Simulation summary

- orthorhombic aluminum antimonate (AlSbO<sub>4</sub>) [Pbcn]: r2SCAN ρ<sub>calc</sub> 5.95 g/cm3, E<sub>hull</sub> (compound itself excluded from the hull) 12 meV atom⁻¹, atomization energy per atom 5.22 eV per atom
- orthorhombic As1 Br1 Cd1 Hg1 [Pmc2<sub>1</sub>]: r2SCAN+rVV10 ρ<sub>calc</sub> 6.36 g/cm3, E<sub>hull</sub> (compound itself excluded from the hull) 37 meV atom⁻¹, atomization energy per atom 2.06 eV per atom
- Pa3Tc2RuSn3 [P-62m]: r2SCAN ρ<sub>calc</sub> 11.81 g/cm3, E<sub>hull</sub> (compound itself excluded from the hull) 48 meV atom⁻¹, atomization energy per atom 5.74 eV per atom, density of states at the Fermi level 0.79 per eV per atom
- monoclinic Hf2 Ni1 S4 [C2/m]: r2SCAN ρ<sub>calc</sub> 7.17 g/cm3, E<sub>hull</sub> (compound itself excluded from the hull) 111 meV atom⁻¹, density of states at the Fermi level 0.21 per eV per atom
- orthorhombic Pb1 Sr2 [Pnma]: r2SCAN ρ<sub>calc</sub> 5.41 g/cm3, E<sub>hull</sub> (compound itself excluded from the hull) -77 meV atom⁻¹, atomization energy per atom 2.85 eV per atom
- monoclinic Cu3 Ge18 O32 [Pm]: r2SCAN ρ<sub>calc</sub> 6.30 g/cm3, E<sub>hull</sub> (compound itself excluded from the hull) 46 meV atom⁻¹, atomization energy per atom 4.85 eV per atom, density of states at the Fermi level 0.04 per eV per atom
- trigonal Al13 Be5 C4 N11 [P3m1]: r2SCAN+rVV10 ρ<sub>calc</sub> 3.11 g/cm3, E<sub>hull</sub> (compound itself excluded from the hull) 33 meV atom⁻¹, atomization energy per atom 5.78 eV per atom
- monoclinic Bi4 Na12 O11 [Cm]: r2SCAN+rVV10 ρ<sub>calc</sub> 4.92 g/cm3, E<sub>hull</sub> (compound itself excluded from the hull) 34 meV atom⁻¹, atomization energy per atom 3.54 eV per atom